Q: What does r²SCAN give for ScTiRuO6 (space group P-31c)?
A: The average volume of scandium atoms by Bader partitioning is 8.7 Å³, the average volume of titanium atoms by Bader partitioning is 6.7 Å³, the average volume of ruthenium atoms by Bader partitioning is 9.7 Å³ and the average volume of oxygen atoms by Bader partitioning is 12.4 Å³.

Q: What does r²SCAN give for tetragonal CmSF (space group P4/nmm, No. 129)?
A: The computed E_gap is 1.81 eV.